Computed values

When Sr2ZrIrO6 in C2/m (at 6 GPa) is calculated with AM05, the magnetization M is 0.07 μB/atom.

We ran PBEsol on TiTa<sub>2</sub>Si<sub>3</sub>C<sub>6</sub> in P3m1 (+3% equibiaxial strain in (11-20)) and found that its average volume per atom is 12.5 A^3/atom.

We ran PET-OMat-S (machine-learned potential) on Co6Li2CdSi3 in Cmmm and found that its bulk elastic modulus is 125 GPa.

We ran r2SCAN on Cd<sub>5</sub>OTe<sub>4</sub> in I-4m2 (under 1.5 GPa) and found that its length of lattice vector a is 4.459 Å, its lattice constant c is 29.46 Å, its mass per unit volume is 6.172 g/cm^3, its average nearest-neighbor distance is 2.646 Å, its shortest Te–X distance (X in the first shell) is 2.790 Å and its distance from Te to its farthest first-shell neighbor is 2.820 Å.